According to a collision-limit estimate on ωB97M(2)//PBE0-D3(BJ) with Lindemann falloff, the gas-phase reaction MoF4 → MoF3 + F (remark: not checked against measurements) has an upper bound on the rate constant as log10(k/s⁻¹), 300 °C, 100 Pa N2 of -23.4.
According to transition-state theory on CCSD(T)//PBE0-D3(BJ) with Lindemann falloff, the gas-phase reaction AlH2(CH3CH(CH3)O) → AlH3 + CH3C(CH3)O (remark: the same calculation in ωB97M-V missed its lab check on main-group rates; the saddle lies below the separated products) has an upper bound on the rate constant as log10(k/s⁻¹), 300 °C, 100 Pa N2 of 0.4.
At the a collision-limit estimate on ωB97M-V//PBE0-D3(BJ) with Lindemann falloff level, the gas-phase reaction IrF5 → IrF4 + F (remark: not checked against measurements) shows an upper bound on the rate constant as log10(k/s⁻¹), 300 °C, 100 Pa N2 of -0.5.
At the a collision-limit estimate on CCSD(T)//PBE0-D3(BJ) with Lindemann falloff level, the gas-phase reaction MoO2Cl → MoO2 + Cl (remark: not checked against measurements; a large T1 diagnostic) shows an upper bound on the rate constant as log10(k/s⁻¹), 300 °C, 100 Pa N2 of -26.7.
At the a collision-limit estimate on PBE0-D3(BJ) with Lindemann falloff level, the gas-phase reaction Nb((CH3)3CN)(N(CH3)2)3 → Nb(CH3C(CH3)N)(N(CH3)2)3 + CH3 (remark: not checked against measurements) shows an upper bound on the rate constant as log10(k/s⁻¹), 300 °C, 100 Pa N2 of -4.6.
According to transition-state theory on PBE0-D3(BJ) with Lindemann falloff, the gas-phase reaction Ni(EtCp)2 → Ni(EtCp)(CH3) + cyclo[C(CH2)CHCHCHCH] (remark: the same calculation in ωB97M-V missed its lab check on main-group rates; a bond opens before this saddle, over an unknown barrier) has an upper bound on the rate constant as log10(k/s⁻¹), 300 °C, 100 Pa N2 of -11.3.
According to a collision-limit estimate on r2SCAN-D4//PBE0-D3(BJ) with Lindemann falloff, the gas-phase reaction CHICO → CHCO + I (remark: not checked against measurements) has an upper bound on the rate constant as log10(k/s⁻¹), 300 °C, 100 Pa N2 of -6.3.
At the a collision-limit estimate on ωB97M-V//PBE0-D3(BJ) with Lindemann falloff level, the gas-phase reaction CH3C(CH2)NCH2 → CH2CNCH2 + CH3 (remark: not checked against measurements) shows an upper bound on the rate constant as log10(k/s⁻¹), 300 °C, 100 Pa N2 of -14.3.
According to a collision-limit estimate on ωB97M-V//PBE0-D3(BJ) with Lindemann falloff, the gas-phase reaction Ir(acac)3 → Ir(acac)2 + acac (acac: acetylacetonate) (remark: not checked against measurements) has an upper bound on the rate constant as log10(k/s⁻¹), 300 °C, 100 Pa N2 of -6.2.
According to a collision-limit estimate on r2SCAN-D4//PBE0-D3(BJ) with Lindemann falloff, the gas-phase reaction SiI3N(C(CH3)(NCH(CH3)2))(CH(CH3)2) → SiI3N(C(CH3)(NCH(CH3)2))(CHCH3) + CH3 (remark: not checked against measurements) has an upper bound on the rate constant as log10(k/s⁻¹), 300 °C, 100 Pa N2 of -5.9.
According to a collision-limit estimate on r2SCAN-D4//PBE0-D3(BJ) with Lindemann falloff, the gas-phase reaction Mo((CH3)3CN)2(N(CH3)2)2 → Mo((CH3)3CN)(N(CH3)2)2 + (CH3)3CN (remark: not checked against measurements; a ground state's spin is unsure; a species has a lower, rearranged form; the products need a change of spin) has an upper bound on the rate constant as log10(k/s⁻¹), 300 °C, 100 Pa N2 of -23.6.
According to a collision-limit estimate on CCSD(T)//PBE0-D3(BJ) with Lindemann falloff, the gas-phase reaction cyclo[C(CH(CH3)2)CH2CH2C(CH3)CHCH] → cyclo[C(CH(CH3)2)CHCH2C(CH3)CHCH] + H (remark: not checked against measurements) has an upper bound on the rate constant as log10(k/s⁻¹), 300 °C, 100 Pa N2 of -12.4.
According to a collision-limit estimate on r2SCAN-D4//PBE0-D3(BJ) with Lindemann falloff, the gas-phase reaction CH3C(CH2)OH → CH2C(CH2)OH + H (remark: not checked against measurements) has an upper bound on the rate constant as log10(k/s⁻¹), 300 °C, 100 Pa N2 of -15.4.
At the a collision-limit estimate on CCSD(T)//PBE0-D3(BJ) with Lindemann falloff level, the gas-phase reaction MeCpH → MeCp + H (MeCpH: 1-methylcyclopentadiene) (remark: not checked against measurements) shows an upper bound on the rate constant as log10(k/s⁻¹), 300 °C, 100 Pa N2 of -14.0.
According to a collision-limit estimate on r2SCAN-D4//PBE0-D3(BJ) with Lindemann falloff, the gas-phase reaction Ru(CH2CHCH2)2(cod) → Ru(CH2CHCH2)2 + cod (cod: 1,5-cyclooctadiene) (remark: not checked against measurements; a ground state's spin is unsure) has an upper bound on the rate constant as log10(k/s⁻¹), 300 °C, 100 Pa N2 of -0.1.
According to transition-state theory on PBE0-D3(BJ) with Lindemann falloff, the gas-phase reaction Al(iPr-amd)Cl2 → AlHCl2 + CH3CH(CH3)NC(CH3)NC(CH3)CH3 (iPr-amd: N,N'-diisopropylacetamidinate) (remark: the same calculation in ωB97M-V missed its lab check on main-group rates; the saddle lies below the separated products; a bond opens before this saddle, over an unknown barrier) has an upper bound on the rate constant as log10(k/s⁻¹), 300 °C, 100 Pa N2 of -9.0.
According to a collision-limit estimate on r2SCAN-D4//PBE0-D3(BJ) with Lindemann falloff, the gas-phase reaction WH2Cp2 → WCp2 + H2 (remark: not checked against measurements; the products need a change of spin) has an upper bound on the rate constant as log10(k/s⁻¹), 300 °C, 100 Pa N2 of 2.7.
According to a collision-limit estimate on ωB97M(2)//PBE0-D3(BJ) with Lindemann falloff, the gas-phase reaction Al(CH3CH(CH2)CH3)2(N(CH3)2) → Al(CH3CH(CH2)CH3)(CH3CHCH2)(N(CH3)2) + CH3 (remark: not checked against measurements) has an upper bound on the rate constant as log10(k/s⁻¹), 300 °C, 100 Pa N2 of -12.1.
According to a collision-limit estimate on CCSD(T)//PBE0-D3(BJ) with Lindemann falloff, the gas-phase reaction Al(Me-amd)(C2H5)2 → Al(Me-amd)(C2H5) + C2H5 (Me-amd: N,N'-dimethylacetamidinate) (remark: not checked against measurements) has an upper bound on the rate constant as log10(k/s⁻¹), 300 °C, 100 Pa N2 of -10.0.
According to a collision-limit estimate on ωB97M-V//PBE0-D3(BJ) with Lindemann falloff, the gas-phase reaction Al(N(CH3)2)2F → Al(N(CH3)2)F + N(CH3)2 (remark: not checked against measurements) has an upper bound on the rate constant as log10(k/s⁻¹), 300 °C, 100 Pa N2 of -15.6.
According to a collision-limit estimate on r2SCAN-D4//PBE0-D3(BJ) with Lindemann falloff, the gas-phase reaction CH3C(O)CHCO → CH3C(CH)O + CO (remark: not checked against measurements; a ground state's spin is unsure; the products need a change of spin) has an upper bound on the rate constant as log10(k/s⁻¹), 300 °C, 100 Pa N2 of -11.9.
At the a collision-limit estimate on ωB97M(2)//PBE0-D3(BJ) with Lindemann falloff level, the gas-phase reaction Al(N(CH3)2)2Cl → Al(N(CH3)2)2 + Cl (remark: not checked against measurements) shows an upper bound on the rate constant as log10(k/s⁻¹), 300 °C, 100 Pa N2 of -29.3.
According to a collision-limit estimate on CCSD(T)//PBE0-D3(BJ) with Lindemann falloff, the gas-phase reaction CH3NC(CH3)NCO → CH3NC(CH3)N + CO (remark: not checked against measurements; the program warned about an electronic state; a species has a lower, rearranged form; the products need a change of spin) has an upper bound on the rate constant as log10(k/s⁻¹), 300 °C, 100 Pa N2 of -11.2.
At the a collision-limit estimate on CCSD(T)//PBE0-D3(BJ) with Lindemann falloff level, the gas-phase reaction Zn(C2H5)(hfac) → Zn(C2H5) + hfac (hfac: hexafluoroacetylacetonate) (remark: not checked against measurements) shows an upper bound on the rate constant as log10(k/s⁻¹), 300 °C, 100 Pa N2 of -20.1.
At the a collision-limit estimate on CCSD(T)//PBE0-D3(BJ) with Lindemann falloff level, the gas-phase reaction Al(C2H5)2(acac) → Al(C2H5)2 + acac (acac: acetylacetonate) (remark: not checked against measurements) shows an upper bound on the rate constant as log10(k/s⁻¹), 300 °C, 100 Pa N2 of -30.9.
At the a collision-limit estimate on PBE0-D3(BJ) with Lindemann falloff level, the gas-phase reaction [CH3][N]1[SiH]2[N]([CH3])[C]12[CH3] → [CH3][N]1[Si]2[N]([CH3])[C]12[CH3] + H (remark: not checked against measurements) shows an upper bound on the rate constant as log10(k/s⁻¹), 300 °C, 100 Pa N2 of -9.6.
According to a collision-limit estimate on CCSD(T)//PBE0-D3(BJ) with Lindemann falloff, the gas-phase reaction cyclo[C(CH2CH3)CH2CH2CH2CH] → cyclo[C(CH2)CH2CH2CH2CH] + CH3 (remark: not checked against measurements) has an upper bound on the rate constant as log10(k/s⁻¹), 300 °C, 100 Pa N2 of -9.6.
According to a collision-limit estimate on PBE0-D3(BJ) with Lindemann falloff, the gas-phase reaction Si(CH3)3(OC(CH3)(CHC(CH3)(O))) → Si(CH3)3(OC(CH2)(CHC(CH3)(O))) + H (remark: not checked against measurements) has an upper bound on the rate constant as log10(k/s⁻¹), 300 °C, 100 Pa N2 of -15.9.
At the a collision-limit estimate on r2SCAN-D4//PBE0-D3(BJ) with Lindemann falloff level, the gas-phase reaction CH3N(CH3)CHCHN(CH3)CH3 → CH3N(CH3)CHCHNCH3 + CH3 (remark: not checked against measurements) shows an upper bound on the rate constant as log10(k/s⁻¹), 300 °C, 100 Pa N2 of 1.1.
According to a collision-limit estimate on PBE0-D3(BJ) with Lindemann falloff, the gas-phase reaction CH3NCHC(CH2)OH → CH2C(OH)CHN + CH3 (remark: not checked against measurements) has an upper bound on the rate constant as log10(k/s⁻¹), 300 °C, 100 Pa N2 of -11.2.
At the a collision-limit estimate on ωB97M-V//PBE0-D3(BJ) with Lindemann falloff level, the gas-phase reaction Al(CH3CH(CH2)CH3)2F → Al(CH3CH(CH2)CH3)2 + F (remark: not checked against measurements) shows an upper bound on the rate constant as log10(k/s⁻¹), 300 °C, 100 Pa N2 of -44.1.
According to a collision-limit estimate on ωB97M(2)//PBE0-D3(BJ) with Lindemann falloff, the gas-phase reaction H2O2 → 2 OH (remark: not checked against measurements) has an upper bound on the rate constant as log10(k/s⁻¹), 300 °C, 100 Pa N2 of -8.3.